Simulation summary

crystal, symmetry, system, experiment, functional, remark, result
Ti2Nb2CN3(1 1 0) surface, "P4/mmm, #123", 6.5 Å film, -, DFT-HSE06, doubtful: it includes the strain energy of another functional's geometry, surface energy 1.4 J/m²
baddeleyite TiO2, -, "indium at the titanium position, 1 in 8", TiO2 (TiO2(B)): band gap 3.0 eV (n-type), DFT-HSE06, -, calculated widest gap near the Fermi level 3.567 eV; calculated gap between filled and empty levels 0.000 eV
Co2PtNiCu4(11-20) surface, "P3m1, #156", 6.4 Å film, -, DFT-r2SCAN, -, net magnetic moment 0.6 μB per atom
CsVCl6(1 1 0) surface, "F-43m, #216", 7.1 Å film, -, HISS, -, calculated smallest direct gap 2.695 eV
Sn2As2Te5, "P-3m1, #164", "chlorine at the tellurium position (next to 3 As and 3 Sn), 1 in 20", -, HSEsol, -, calculated gap between filled and empty levels 0.000 eV
LiAlP2S6, -, "selenium at the phosphorus position in a sheet, 1 in 8", -, optB88-vdW, doubtful: it includes the strain energy of another functional's geometry, substitution energy 3.3 eV
NbMo4SSe9, "Cm, #8", "isolated sheet, 2 layers", -, mTASK, -, density of states within about 0.2 eV of the Fermi level 0.319 states/eV per atom
In2Ga4P3Sb3, "P3m1, #156", "neutral indium vacancy (next to 3 P and 1 Sb), 48-atom cell, from the pure elements", -, MS-B86bl, doubtful: it includes the strain energy of another functional's geometry, formation energy 2.8 eV
InB4Sb5(1 0 0) surface, "Imm2, #44", 3.7 Å film, -, DFT-HSE06, doubtful: this k-mesh is coarse for a metal, electron affinity 3.8 eV
NaSr2Pb2B3N6, "Fmmm, #69", -, -, DFT-PBEsol, doubtful: the cell and its end members may not have kept one structure, energy of mixing from NaSr4B3N6 and NaPb4B3N6 in the Im-3m structure -10.68 meV/atom
Fe2GaB2, "Cmmm, #65", -, -, DFT-PBEsol, -, density of states within about 0.4 eV of the Fermi level 0.506 states/eV per atom; spin polarisation near the Fermi level -12.59 %; largest spin moment on one atom 1.259 μB
Sr2Pt2GaAl, "Ibam, #72", -, -, DFT-PBEsol, -, elastic Debye temperature 172.4 K
Fe2Co2Ni(1 1 0) surface, "I4mm, #107", 6.9 Å film, -, r2SCAN+rVV10, doubtful: it includes the strain energy of another functional's geometry, surface energy 2.7 J/m²
SrSc2O4, "Fd-3m, #227", "tin at the scandium position, 1 in 8", -, vdW-DF3-opt2, -, substitution energy 6.3 eV
Ge9Si, I-4, "neutral H interstitial, 40-atom cell, Si-rich", -, SevenNet-l3i5 (machine-learned potential), -, formation energy 0.8 eV
Nb2WRuO8, "Cmmm, #65", -, -, DFT-r2SCAN, -, formation energy -2.3 eV per atom